DFT results

La<sub>2</sub>RbCsO<sub>4</sub> in P-6m2, #187
functional: MS-PBEl
conduction-band effective mass: 0.65 m0

HfSn3S3Se5 in P3m1
functional: r2SCAN+rVV10
conduction-band effective mass: 0.51 m0

InGaSSe2 in Cc
functional: r2SCAN
conduction-band effective mass: 0.26 m0

CrW<sub>2</sub>S<sub>4</sub>Se<sub>2</sub> in P3m1, #156
functional: HSE06
conduction-band effective mass: 1.13 m0

Ga<sub>2</sub>In<sub>3</sub>P<sub>5</sub> in I-4m2, #119
functional: AK13
conduction-band effective mass: 0.16 m0

Li<sub>2</sub>NaF<sub>3</sub> in I4/mmm, #139
functional: r2SCAN
conduction-band effective mass: 0.64 m0

zinc carbodiimide (ZnCN<sub>2</sub>) in R-3m, #166
functional: PBEsol+U
conduction-band effective mass: 0.70 m0

P<sub>4</sub>SeS in P-1, #2
functional: HSE06+D3(BJ)
conduction-band effective mass: 0.29 m0

InKO<sub>2</sub> in P6<sub>3</sub>/mmc, #194
functional: AM05
conduction-band effective mass: 0.31 m0

Sr<sub>4</sub>TeSe<sub>3</sub> in R-3m, #166
functional: r2SCAN
conduction-band effective mass: 0.38 m0

PbSrSe<sub>2</sub> in P4/mmm, #123
functional: LDA
conduction-band effective mass: 0.12 m0

Rb2PdSeS in C2/m
functional: r2SCAN+D3(BJ)
remark: doubtful
conduction-band effective mass: 0.72 m0